## Nb6VPt (Pm-3)
r2SCAN meta-GGA results
permittivity at 633 nm (ε1): -9.0
permittivity at 633 nm (ε2): 36

## Pd9InGa2 (P4/mmm, no. 123)
r2SCAN meta-GGA results
permittivity at 633 nm (ε1): -6.4
permittivity at 633 nm (ε2): 36

## Sc3RhPtGa3Ge (P-6)
r2SCAN meta-GGA results
permittivity at 633 nm (ε1): 4.4
permittivity at 633 nm (ε2): 22

## SrMg9Pt2 (I41/amd, no. 141)
r2SCAN meta-GGA results
permittivity at 633 nm (ε1): -15
permittivity at 633 nm (ε2): 13

## Ag3Au3In (P63/m)
r2SCAN meta-GGA results
permittivity at 633 nm (ε1): -19
permittivity at 633 nm (ε2): 6.5

## CePtAl (Pnma, no. 62)
r2SCAN meta-GGA results
permittivity at 633 nm (ε1): -1.7
permittivity at 633 nm (ε2): 19

## La3Mg7Cu4 (C2/m, no. 12)
r2SCAN meta-GGA results
permittivity at 633 nm (ε1): -11
permittivity at 633 nm (ε2): 15

## ZrAl (P4/mmm)
r2SCAN meta-GGA results
permittivity at 633 nm (ε1): 1.4
permittivity at 633 nm (ε2): 17